Q: What does DFT-PBEsol give for a CoPtO2(11-20) slab (R-3m, #166) (8.4 Å film)?
A: The mean nearest-neighbour distance is 1.889 angstrom, the z_max − z_min of the slab's atomic positions is 7.002 angstrom and the shortest interatomic distance is 1.836 angstrom.

Q: What does DFT (LDA) give for PdAs2 (C2/c, #15)?
A: The bulk modulus B is 97 GPa.

Task: estimate the PET-OMat-S (machine-learned potential) result for ordered PtNiSi1.5Ge0.5 (I4mm, #107).
Answer: V/N 13.7 Å³ per atom

Q: What does SCAN give for a neutral Li interstitial defect in ordered InGa0.5Al0.5O3 (R3, #146) (40-atom cell, from the pure elements) (remark: doubtful: it includes the strain energy of another functional's geometry)?
A: The E_form is 0.41 eV.

Task: estimate the SevenNet-l3i5 (machine-learned potential) result for a CaKCO3F(11-20) slab (P-6m2, #187) (12.9 Å film).
Answer: surface energy per unit area 0.43 J/m2

Q: What does PET-OMAD-S (machine-learned potential) give for Au2PTe3I2 (Pm, #6)?
A: The V/N is 28.0 Å³ per atom.

Q: What does PW91 give for a MgO(001) slab (Fm-3m, #225) (8.4 Å film)?
A: The E_vac − E_VBM is 5.24 eV.
Experimentally, MgO (Fm-3m) has an ionisation energy of 9.1 eV (UPS).

Q: What does DFT (LDA) give for a free-standing 2D crystal of Bi2Sb4Te9 (C2/m, #12) (1 layer)?
A: The calculated smallest direct gap is 0.985 eV.

Task: estimate the DFT-PBE result for the (10-10) surface of TiFeS2 (P-3m1) (5.8 Å film).
Answer: vacuum work function 4.47 eV

Q: What does DFT-PBE give for Sb substituting for Se in marcasite-type FeSe2 (Pnnm) (1 in 16)?
A: The ΔE_sub is 0.82 eV.

Q: What does DFT-PBE give for Zn5MgO6 (Cm, #8)?
A: The heat of formation is -1.64 eV per atom.

Task: estimate the DFT-r2SCAN result for an Al-on-Si substitution in HfSiC2 (R3m, #160) (1 in 7) (remark: doubtful: it includes the strain energy of another functional's geometry).
Answer: ΔE_sub 0.71 eV

Task: estimate the DFT-PBE result for a L10 PtNi(110) slab (9.6 Å film).
Answer: electronic DOS in a window of about ±0.2 eV centered on the Fermi energy 1.573 states/eV per atom, spin polarisation of the electronic states near the Fermi level -56.24 % and maximum site-projected spin moment 0.815 μ_B

Task: estimate the PET-MAD-S 1.6 (machine-learned potential) result for C40 TaSi2 (P6222).
Answer: heat of formation -0.46 eV per atom
In experiments on TaSi2 (P6222), the formation enthalpy is -119.2 kJ/mol (298 K).

Task: estimate the DFT-PBEsol result for an InScO3(11-20) slab (R3c, #161) (5.4 Å film).
Answer: mean nearest-neighbour distance 2.026 angstrom, z_max − z_min of the slab's atomic positions 4.544 angstrom and shortest interatomic distance 1.904 angstrom

Task: estimate the MACE-MPA-0 (machine-learned potential) result for a sheet of Cu4S3O (remark: doubtful: the cell and its end members may not have kept one structure).
Answer: mixing energy relative to isostructural CuO and CuS sheets 37.60 meV per atom